1. β-N4Si3, Si vacancy defect, charge -1, spin 1/2, about C1 symmetry, nucleus: N with 3 Si at 1.73 to 1.75 Å, 2.85 Å from the atom with the most spin: DD-PBE0 on HSE06 geometries isotropic ¹⁴N hyperfine coupling a 2.78 MHz, axial ¹⁴N hyperfine coupling b (A∥ = a + 2b) 1.26 MHz, quadrupole coupling eQVzz/h of ¹⁴N -1.99 MHz, net spin on the atom (in its Voronoi cell) 0.020 electrons
2. amorphous phase of In-Ga-Zn-O with 4:2:3 cation stoichiometry, O atom (bonded to 2 In, 1 Ga and 1 Zn; 3.21 Å from the defect) at an O vacancy (charge +2; the missing O was bonded to 2 In, 1 Ga and 1 Zn; nearest metals In at 2.0 Å, Zn at 2.3 Å, Ga at 2.3 Å, In at 2.7 Å and In at 3.4 Å): LAK on r2SCAN geometries (remark: such values missed their lab check; a learned potential made the glass; the structure isn't a minimum in HSE06) quadrupole coupling C_Q of ¹⁷O 2.94 MHz
3. bare Co(0001), O atom (bonded to H and C) of intact adsorbed HCOOH, coverage 1.19 per nm²: r2SCAN ΔSCF on r2SCAN+rVV10 geometries (remark: not checked against measurements) core-level O 1s binding-energy shift (relative to O bonded to H and C in gaseous HCOOH, after adding the adsorbate-free surface's work function) -2.41 eV, initial-state part of the O 1s shift (relative to O bonded to H and C in gaseous HCOOH, after adding the adsorbate-free surface's work function) 0.98 eV, final-state (screening) part of the O 1s shift (relative to O bonded to H and C in gaseous HCOOH, after adding the adsorbate-free surface's work function) -3.39 eV
4. amorphous Al2O3 with 7.2 OH per nm², F atom (bonded to Mo, and to Al of the surface) of intact adsorbed MoF6, coverage 0.90 per nm²: HSE06 ΔSCF on r2SCAN+rVV10 geometries (remark: its lab check passed, but had no case like this; one small patch, and a learned potential made the glass; the surface is metastable, as it has a lower form; includes a rearrangement of the slab; at best metastable, as a reacted form is lower; a bond of the surface opens) core-level F 1s binding energy (from the vacuum level of the adsorbate-free surface, calibrated to one measured line) 690.39 eV
5. InGaZnO4 quenched into the amorphous state at 270 K ps⁻¹, O atom (bonded to 3 Ga and 1 Zn; to 3 Ga without the defect; 3.06 Å from the defect) at an O vacancy holding two H (charge +2; as one H on metal and a hydroxyl; the missing O was bonded to 3 Zn; nearest metals Zn at 1.8 Å, Zn at 2.2 Å, Zn at 2.5 Å, Zn at 3.2 Å and In at 3.7 Å): LAK on r2SCAN geometries (remark: such values missed their lab check; a learned potential made the glass) quadrupole coupling C_Q of ¹⁷O 2.80 MHz
6. amorphous indium gallium oxide (3:1 In:Ga) with one O replaced by F, O site with d(O–Ga) = 1.95 Å and d(O–In) = 2.14, 2.26, 2.45 Å in the defect-free cell: DFT-r2SCAN (remark: a learned potential made the glass; not checked against measurements; one site in one model) reaction energy of filling the O vacancy (negative if favourable) (from ½F2, charge 0 when empty and +1 when filled, Fermi level at the conduction band minimum) -5.00 eV, reaction energy of filling the O vacancy (negative if favourable) (from ½F2, charge +2 when empty and +1 when filled, Fermi level at the conduction band minimum) -4.31 eV
7. one F atom filling a monovacancy 2.3 Å beneath the Pt(111) surface: RPBE on rescaled rev-vdW-DF2 geometries (remark: the same calculation in rev-vdW-DF2 missed its lab check on pure metals) substitution energy (F taken from gaseous HF minus ½ H2, Pt returned to solid Pt) 3.10 eV, segregation energy (from the like site 4.6 Å deep, negative if this site is favored) -0.15 eV
8. amorphous phase of In-Ga-Zn-O with 2:2:1 cation stoichiometry, O atom (bonded to 1 In, 1 Ga and 1 Zn; 3.55 Å from the defect) at interstitial H (charge +1; as a hydroxyl; nearest metals Zn at 2.4 Å, Zn at 2.4 Å, In at 2.7 Å, In at 3.4 Å and Ga at 3.5 Å): DFT-r2SCAN (remark: such values missed their lab check; a learned potential made the glass) quadrupole coupling C_Q of ¹⁷O 3.61 MHz, field-gradient asymmetry η 0.88
9. gas-phase dissociative electron attachment e⁻ + Sb(OEt)2 → Sb(OEt)⁻ + OEt: ωB97M-V//ωB97X-D3(BJ) (remark: not checked against measurements; a structure keeps a stray imaginary mode) thermochemical threshold energy at 0 K 1.62 eV
10. amorphous In2O3 (a-In2O3), In atom (bonded to 5 O; to 6 O without the defect; 2.74 Å from the defect) at interstitial H (charge -1; as a hydroxyl; nearest metals In at 2.6 Å, In at 2.7 Å, In at 2.7 Å, In at 3.2 Å and In at 3.2 Å): DFT-r2SCAN (remark: not checked against measurements; a learned potential made the glass; it may ionize in a larger cell; metals trap two of the electrons, and in HSE06 such forms are almost never as stable as charge +1; includes a lasting rearrangement of the glass; without the cell's charged background, about 0.2 eV higher per unit of positive charge; with the core hole its sign may differ) initial-state In 1s binding-energy shift (relative to its element's mean in the defect-free film) 0.58 eV, initial-state In 1s binding-energy shift (relative to the same atom without the defect) 0.49 eV
11. amorphous gallium zinc oxide (1:2 Ga:Zn) with one O replaced by N, oxygen position formerly bound to gallium (1.92 Å) and zinc (1.96, 1.99, 2.09 Å), electron chemical potential at the CBM, atomic references ½N2 and ½O2: DFT-HSE06 (remark: a learned potential made the glass; not checked against measurements, and a related check on crystals missed; one site in one model) formation energy (charge +1) 5.83 eV, formation energy (charge -1) 3.04 eV
12. non-crystalline GeO2, reaction Ge-O + HF → Ge-F + H-O of one molecule with one Ge-O bond, at one 1.76 Å bond picked as typical, with the attacked Ge bonded to O at 1.75, O at 1.76, O at 1.77 and O at 1.77 Å, and the leaving O to 2 Ge at an angle of 126° to the bond: r2SCAN+rVV10 (remark: this method missed its lab check on reaction energies; a learned potential made the glass; the attacked bond doesn't fully break) reaction energy (from the free gas and the empty glass, negative if favourable) -0.24 eV
13. monoclinic HfO2, C-Si pair (C_O–Si_Hf), charge +3, spin 1/2, on the O site with 3 Hf at a mean 2.08 Å, about C1 symmetry, nucleus: Hf with 6 O at 2.02 to 2.23 Å and 1 C at 2.71 Å, 2.71 Å from the atom with the most spin: PBEsol on HSE06 geometries net spin on the atom (in its Voronoi cell) 0.077 electrons
14. cubic CoSi2 in Fm-3m, #225, freestanding 3.1 nm (100) film, 23 atomic planes thick, silicon outermost on each side: PBEsol on rescaled r2SCAN geometries density of states at the Fermi level 0.361 states/(eV atom)
15. isolated neutral C–Mo atom pair, lowest-energy electronic solution found, vs. two non-interacting atoms: scalar-relativistic CCSD(T) (remark: not checked against measurements) interaction energy (1.5 Å apart) -3.903 eV
16. isolated neutral Zr–Mo atom pair, lowest-energy electronic solution found, vs. two non-interacting atoms: scalar-relativistic r2SCAN (remark: not checked against measurements; r2SCAN's free Zr atom has a configuration that isn't the lowest in CCSD(T)) interaction energy (1.6 Å apart) 4.794 eV, interaction energy (1.8 Å apart) -0.962 eV, interaction energy (2 Å apart) -2.369 eV
17. amorphous Ga2O3 (a-Ga2O3), Ga atom (neighbours O at 1.87, 1.93, 1.94, 1.95 and 1.96 Å; nearest metal Ga at 2.87 Å; 2.9 Å from the defect) at interstitial H (charge 0; as unbonded H; nearest metals Ga at 2.6 Å, Ga at 2.9 Å, Ga at 2.9 Å, Ga at 2.9 Å and Ga at 3.0 Å): LAK on r2SCAN geometries (remark: a learned potential made the glass; the structure isn't a minimum in HSE06; this form is never the stable one in HSE06) net s spin on the atom (in its PAW sphere) -0.001 electrons, net p spin on the atom (in its PAW sphere) -0.001 electrons, net d spin on the atom (in its PAW sphere) -0.001 electrons
18. amorphous phase of In-Ga-Zn-O with 3:2:1 cation stoichiometry, Ga atom (bonded to 5 O; 2.24 Å from the defect) at an O vacancy (charge +2; the missing O was bonded to 2 In and 2 Ga; nearest metals In at 2.2 Å, Ga at 2.2 Å, Ga at 2.3 Å, In at 2.4 Å and In at 3.0 Å): DFT-r2SCAN (remark: such values missed their lab check; a learned potential made the glass; includes a lasting rearrangement of the glass) quadrupole coupling C_Q of ⁷¹Ga 16.6 MHz, field-gradient asymmetry η 0.43
19. elementary step CH2CHO* + O* → CH2CO* + OH* on Ir(111): optB88-vdW//rev-vdW-DF2 (remark: the same calculation in rev-vdW-DF2 missed its lab check; a lower path, on which other bonds change too, may exist) activation barrier from the separately adsorbed reactants 1.41 eV
20. amorphous phase of In-Ga-Zn-O with 4:1:1 cation stoichiometry, In atom (with a share of the trapped electrons; neighbours O at 2.15, 2.20, 2.26, 2.37 and 2.51 Å; nearest metal Ga at 2.81 Å; 1.71 Å from the defect) at an O vacancy holding one H (charge -1; as H on metal; the missing O was bonded to 3 In and 1 Zn; nearest metals Ga at 1.7 Å, In at 1.7 Å, In at 2.5 Å, In at 2.9 Å and Zn at 3.2 Å): LAK ΔSCF on r2SCAN geometries (remark: not checked against measurements; a learned potential made the glass; metals trap two of the electrons, and in HSE06 such forms are almost never as stable as charge +1; without the cell's charged background, about 0.2 eV higher per unit of positive charge) core-level In 3d binding-energy shift (relative to its element's mean in the defect-free film) -0.31 eV
21. gas-phase reaction NiCp2 → NiCp + Cp: r2SCAN-D4//PBE0-D3(BJ) (remark: not checked against measurements) reaction enthalpy at 298 K 372.4 kJ/mol
22. gas-phase dissociation Mo(EtCp)2H2⁻ → Mo(EtCp)H2⁻ + EtCp: ωB97M-V//ωB97X-D3(BJ) (remark: not checked against measurements; the double hybrid and the other functionals disagree; a ground state's spin is unsure; the ion is at best metastable) dissociation energy at 0 K 3.34 eV
23. a-SiCN:H with 39 at.% H (modeled as Si36N22C28H54), reaction Si-CH3 + HCl → Si-Cl + CH4 of one molecule with one Si-CH3 bond, at one 1.87 Å bond picked for a low transition state and for a low product, with the attacked Si bonded to 2 N and 2 C, and the leaving C to 3 H and 1 Si at angles of 110°, 111° and 113° to the bond: rev-vdW-DF2 on r2SCAN+rVV10 geometries (remark: not checked against measurements; the glass is a bond-switching model) energy of the molecule beside the bond before it reacts (relative to the free gas and the empty glass) 0.08 eV
24. gas-phase reaction SbEt3 + H2O → SbEt2(OH) + C2H6: PBE0-D3(BJ) (remark: not checked against measurements) reaction enthalpy at 298 K -37.6 kJ/mol, reaction entropy at 298 K and 1 bar 13 J/(mol K)
25. cubic Rh in Fm-3m, #225, exchange of a solute Ag atom with a neighboring Rh vacancy, jump distance 2.69 Å, fractional displacement (0, 0.5, 0.5): LAK + a wind-force scattering model (remark: the same calculation in r2SCAN missed its lab check; the calculated sign isn't robust; its sign is often wrong in transition metals) electron-wind coefficient K, the wind's effective charge times the resistivity (negative if pushed along the electron flow) (current along the jump) 1 μΩ cm
26. tetragonal (P42/nmc) ZrO2 with Sc on 12.5% of the cation sites and F on 6.25% of the anion sites, stress-free, one quasi-random Zr28Sc4O60F4 cell: r2SCAN+rVV10 (remark: this method missed its lab check) mean static permittivity (at fixed strain) 48.8, lowest principal static permittivity (at fixed strain) 18.8, middle principal static permittivity (at fixed strain) 50.2, highest principal static permittivity (at fixed strain) 77.3
27. bare W(110) vs. a-HfO2 (6.7 OH/nm²), initial uptake of tetrakis(dimethylamido)hafnium after the inhibitor (dimethylamino)trimethylsilane (100 Pa; a full layer wherever it stays), precursor partial pressure 10 Pa: transition-state theory on optB88-vdW//r2SCAN+rVV10 (no better than guessing on published processes) (remark: r2SCAN+rVV10 missed its lab check on sticking probabilities; first steps on ideal surfaces, not a film's selectivity; one patch of a glass that a learned potential made; the limits are for a further step that takes 1 s or no time; this approach missed its lab check on selectivity; uptake on HfO2 is rough; uptake on W(110) may be too high) lower limit of log10 of the uptake rate on W(110) over that on HfO2 (150 °C) -9.8, lower limit of log10 of the uptake rate on W(110) over that on HfO2 (250 °C) -7.8, upper limit of log10 of the uptake rate on W(110) over that on HfO2 (150 °C) 3.1, upper limit of log10 of the uptake rate on W(110) over that on HfO2 (250 °C) 2.4
28. SiF2CH3(a) → SiFCH3(a) + F(a) on the Si-terminated (111) face of TiSi2, Strukturbericht C54: RPBE//rev-vdW-DF2 activation barrier from the adsorbed reactant 0.29 eV
29. an isolated pair of neutral Li and Mo atoms, lowest electronic state found, head-on collision, by centre-of-mass energy: scalar-relativistic LDA (remark: not checked against measurements) distance of closest approach (at 1 eV) 1.773 Å, distance of closest approach (at 3 eV) 1.548 Å, distance of closest approach (at 10 eV) 1.206 Å, distance of closest approach (at 30 eV) 0.964 Å, distance of closest approach (at 100 eV) 0.707 Å, distance of closest approach (at 300 eV) 0.4994 Å
30. OH-terminated amorphous SiO2 (4.1 OH nm⁻²), reaction O-[C3H9Si]* + RuCpEt(CO)2 → O-Ru(C5H5)(CO)2* + [C3H9Si]Et (RuCpEt(CO)2 = dicarbonyl(cyclopentadienyl)(ethyl)ruthenium) at a full inhibitor layer of (dimethylamino)trimethylsilane (bound by SiMe3(NMe2) + H* → SiC3H9* + C2H7N; 2.8 per nm²), less one molecule per cell,, surface cell area 1.45 nm², p = 10 Pa: transition-state theory on HSE06-D3(BJ)//r2SCAN+rVV10 (remark: not checked against measurements; from a constrained structure, not a true saddle; one patch of a glass that a learned potential made; the slab has a lower form; with estimated vibrations) log10 of the rate constant of the reaction from the adsorbed state in s⁻¹ (250 °C) -37.4
31. V_O near the SiO2/GaN interface on the polar faces of GaN, 1.2 Å into the amorphous SiO2 from interface 1, the Ga face, (0001), of GaN against SiO2, total charge +1, reaction: H in the O vacancy → the vacancy + H on a nearby anion: HISS + transition-state theory with a kT/h prefactor (remark: one path at one site in one model; not checked against measurements) log10 of the zero-point-corrected forward rate per second (at 125 °C) -20.3, log10 of the zero-point-corrected forward rate per second (at 400 °C) -6.5
32. cubic rocksalt (B1) GaN with 4.17% lutetium substitution on the cation sublattice, zero stress, one Ga46Lu2N48 special quasirandom structure (SQS): r2SCAN+rVV10 (remark: this method missed its lab check) energy relative to the wurtzite phase 818.7 meV per formula unit